crystal & space group & theory & remark & result \\
\hline
Pd12Mn3Ti & P4/mmm & r²SCAN & metallic, and in good metals electrons carry most of the heat & bulk over shear modulus 2.71; longitudinal sound speed 4.91 km/s; transverse sound speed 2.44 km/s; mean sound speed 2.74 km/s; Debye temperature 332 K; minimum lattice thermal conductivity 0.90 W/(m K) \\
Ba4RbSb3O & I4/mcm & r2SCAN+rVV10 & - & mean Bader basin volume (Rb) 28.5 Å³; mean Bader basin volume (Ba) 30.6 Å³; mean Bader basin volume (Sb) 53.3 Å³; mean Bader basin volume (O) 19.3 Å³ \\
SnHgK2Te4 & I-42m & r2SCAN+rVV10 & - & electrons per atom (filled shells, K 3p) 6.0; band centre from the valence band top (filled shells, K 3p) -13.79 eV; electrons per atom (filled shells, Hg 5d) 10; band centre from the valence band top (filled shells, Hg 5d) -6.38 eV; electrons per atom (filled shells, Sn 5s) 1.4; band centre from the valence band top (filled shells, Sn 5s) -7.56 eV \\
HgSr2I4 & R-3m & r2SCAN+rVV10 & - & calculated least direct gap 3.70 eV; calculated band gap with spin-orbit coupling 3.50 eV \\